Computed values

* HCOO(a) → CO2(a) + H(a) on the Rh(111) surface with a preadsorbed fluorine density of 11.9 atoms/nm², supercell area of 1.01 nm²: harmonic transition-state theory on rev-vdW-DF2 (remark: this method missed its lab check on clean surfaces' barriers; the barrier may be too high, as the path starts above the reactants' lowest state; the saddle is mainly another motion than the bond's breaking) log10 of the forward rate coefficient in s⁻¹ at 200 °C 2.8, log10 of the forward rate coefficient in s⁻¹ at 300 °C 4.6, log10 of the forward rate coefficient in s⁻¹ at 400 °C 5.9, base-10 logarithm of the per-site reverse rate constant in s⁻¹ at 300 °C and unit coverages -2.0
* the reaction SiHF2* → SiHF* + F* on Mo(111): rev-vdW-DF2 (remark: not checked against measurements) ΔrE for separately adsorbed species -0.09 eV